Simulation summary

yttrium and tantalum co-doped ZrO2, antipolar orthorhombic phase (Pbca), at 3.12% and 3.12% of cation sites, respectively, fully relaxed, single Zr30YTaO64 SQS
functional: r²SCAN+rVV10
effective coordination number of O: 3.4
mean bond length of O: 2.145 Å

monoclinic (P21/c) HfO2 with La on 3.12% of the cation sites, Al on 3.12% of the cation sites and compensating vacancies on 1.56% of the O sites, stress-free, one quasi-random Hf30LaAlO63 cell
functional: r²SCAN+rVV10
effective coordination number of O: 3.4
mean bond length of O: 2.120 Å

polar orthorhombic (Pca21) Hf0.5Zr0.5O2 with Sn on 6.25% of the cation sites, (111) film at 0% biaxial strain, one quasi-random Hf15Zr15Sn2O64 cell
functional: r²SCAN+rVV10
effective coordination number of O: 3.4
mean bond length of O: 2.136 Å

vacancy-compensated Sn-doped Zn0.67Mg0.33O in the layered hexagonal phase, kept flat, with 2.08% Sn and 2.08% vacancies per cation site, fully relaxed, single Zn30Mg16SnO48 SQS
functional: r²SCAN+rVV10
effective coordination number of O: 4.5
mean bond length of O: 2.029 Å

t-phase (P42/nmc) ZrO2 with Y and Gd dopants on 6.25% and 6.25% of the cation sites and compensating vacancies on 3.12% of the O sublattice, fully relaxed, single Zr28Y2Gd2O62 SQS
functional: r²SCAN+rVV10
effective coordination number of O: 3.5
mean bond length of O: 2.172 Å

polar Pca2₁ Hf0.5Zr0.5O2 containing Cd on 9.38% of cation sites together with compensating O-site vacancies on 4.69% of O sites, fully relaxed, single Zr15Hf14Cd3O61 SQS
functional: r²SCAN+rVV10
remark: the polar phase is strongly distorted; a more distorted form of the stress-free polar phase is lower
effective coordination number of O: 3.3
mean bond length of O: 2.137 Å

Hf0.5Zr0.5O2, tetragonal, S.G. P42/nmc, 3.12% of cation sites occupied by Ge, fully relaxed, single Zr16Hf15GeO64 SQS
functional: r²SCAN+rVV10
effective coordination number of O: 3.2
mean bond length of O: 2.122 Å

antipolar Pbca phase of ZrO2 with 3.12% of the cations replaced by Y, another 3.12% by Ga and 1.56% of the O atoms removed for charge compensation, fully relaxed, single Zr30YGaO63 SQS
functional: r²SCAN+rVV10
effective coordination number of O: 3.4
mean bond length of O: 2.140 Å